Simulation summary

| compound | case | theory | remark | q_Bader of the reacting Hf atom at the transition state [e] | q_Bader of the reacting H atom at the transition state [e] |
|---|---|---|---|---|---|
| amorphous HfO2 with 6.7 OH per nm² | reaction C3H9OSi* + H* → C3H10OSi at a full inhibitor layer of methoxytrimethylsilane (bound by SiMe3(OMe) + H* → SiC3H9* + CH4O; 2.5 per nm²), 1.19 nm² cell | r2SCAN+rVV10 | one patch of a glass that a learned potential made | 2.73 | 0.64 |